First-principles data

amorphous InGaZnO4 of low density (5.53 g/cm³), O atom (bonded to 2 Ga and 1 Zn; 3.31 Å from the defect) at two interstitial H from a split H2 (charge 0; as one H on metal and a hydroxyl; the metals nearest to either H are Zn at 1.7 Å, Zn at 1.7 Å, Zn at 2.3 Å, Ga at 2.4 Å and Ga at 2.6 Å)
functional: LAK on r2SCAN geometries
remark: such values missed their lab check; a learned potential made the glass
¹⁷O quadrupole coupling C_Q (eQV_zz/h): 5.24 MHz

amorphous Ga-Zn-O with Ga:Zn = 1:5, O atom (bonded to 1 Ga and 2 Zn; 2.54 Å from the defect) at interstitial H (charge -1; as H on metal; nearest metals Zn at 1.6 Å, Zn at 1.7 Å, Zn at 2.8 Å, Zn at 3.1 Å and Zn at 3.2 Å)
functional: LAK on r2SCAN geometries
remark: such values missed their lab check; a learned potential made the glass; usually not the lowest form at this charge; includes a lasting rearrangement of the glass; the sign means little, as η is near 1
¹⁷O quadrupole coupling C_Q (eQV_zz/h): -4.03 MHz

amorphous indium gallium zinc oxide with an atomic ratio of In:Ga:Zn = 1:2:1, O atom (bonded to 2 In and 1 Ga at 1.86 to 2.19 Å), defect-free, quenched sample 8
functional: HSE06 on r2SCAN geometries
remark: such values missed their lab check; a learned potential made the glass; the sign means little, as η is near 1
¹⁷O quadrupole coupling C_Q (eQV_zz/h): -4.73 MHz

amorphous indium gallium zinc oxide with an atomic ratio of In:Ga:Zn = 4:1:1, O atom (bonded to 4 In; 3.39 Å from the defect) at an O vacancy (charge +2; the missing O was bonded to 4 In; nearest metals In at 2.0 Å, In at 2.6 Å, In at 2.6 Å, In at 2.7 Å and In at 3.6 Å)
functional: LAK on r2SCAN geometries
remark: such values missed their lab check; a learned potential made the glass; includes a lasting rearrangement of the glass
¹⁷O quadrupole coupling C_Q (eQV_zz/h): -2.12 MHz

amorphous Ga-Zn oxide (Ga:Zn = 1:1), O atom (bonded to 2 Ga and 1 Zn at 1.82 to 2.06 Å), defect-free, quenched sample 3
functional: HSE06 on r2SCAN geometries
remark: such values missed their lab check; a learned potential made the glass
¹⁷O quadrupole coupling C_Q (eQV_zz/h): 5.57 MHz

amorphous indium gallium zinc oxide with an atomic ratio of In:Ga:Zn = 3:2:1, O atom (bonded to 2 In, 1 Ga and 1 Zn at 1.90 to 2.26 Å), defect-free, quenched sample 8
functional: HSE06 on r2SCAN geometries
remark: such values missed their lab check; a learned potential made the glass
¹⁷O quadrupole coupling C_Q (eQV_zz/h): 1.81 MHz

amorphous In-Ga-O with In:Ga = 1:1, O atom (bonded to 2 In and 2 Ga; 2.85 Å from the defect) at interstitial H (charge -1; as H on metal; nearest metals Ga at 1.5 Å, In at 2.0 Å, In at 2.8 Å, Ga at 3.1 Å and In at 3.5 Å)
functional: HSE06 on r2SCAN geometries
remark: such values missed their lab check; a learned potential made the glass; usually not the lowest form at this charge
¹⁷O quadrupole coupling C_Q (eQV_zz/h): 2.07 MHz

amorphous In-Zn oxide (In:Zn = 1:5), O atom (bonded to 1 In and 2 Zn at 1.95 to 2.06 Å), defect-free, quenched sample 4
functional: r²SCAN
remark: such values missed their lab check; a learned potential made the glass
¹⁷O quadrupole coupling C_Q (eQV_zz/h): -3.23 MHz
asymmetry parameter η of the electric field gradient tensor: 0.74

amorphous Ga-Zn-O with Ga:Zn = 2:1, O atom (bonded to 2 Ga and 1 Zn at 1.82 to 1.93 Å), defect-free, quenched sample 8
functional: r²SCAN
remark: such values missed their lab check; a learned potential made the glass
¹⁷O quadrupole coupling C_Q (eQV_zz/h): 4.05 MHz
asymmetry parameter η of the electric field gradient tensor: 0.29

amorphous In-Zn-O with In:Zn = 5:1, O atom (bonded to 3 In; 3.61 Å from the defect) at interstitial H (charge -1; as H on metal; nearest metals In at 1.7 Å, In at 2.5 Å, In at 3.1 Å, In at 3.3 Å and In at 3.4 Å)
functional: HSE06 on r2SCAN geometries
remark: such values missed their lab check; a learned potential made the glass; usually not the lowest form at this charge; includes a lasting rearrangement of the glass; the sign means little, as η is near 1
¹⁷O quadrupole coupling C_Q (eQV_zz/h): 3.16 MHz

amorphous In-Ga-Zn oxide (In:Ga:Zn = 1:1:2), O atom (bonded to 1 In, 1 Ga and 1 Zn at 1.83 to 2.11 Å), defect-free, quenched sample 8
functional: HSE06 on r2SCAN geometries
remark: such values missed their lab check; a learned potential made the glass
¹⁷O quadrupole coupling C_Q (eQV_zz/h): -4.89 MHz

amorphous Ga-Zn-O with Ga:Zn = 5:1, O atom (bonded to 2 Ga and 1 Zn; 3.28 Å from the defect) (the lower in coupling of 2 such) at an O vacancy (charge +2; the missing O was bonded to 3 Ga and 1 Zn; nearest metals Ga at 1.9 Å, Ga at 2.3 Å, Zn at 2.5 Å, Ga at 2.8 Å and Ga at 3.0 Å)
functional: HSE06 on r2SCAN geometries
remark: such values missed their lab check; a learned potential made the glass; includes a lasting rearrangement of the glass
¹⁷O quadrupole coupling C_Q (eQV_zz/h): 5.25 MHz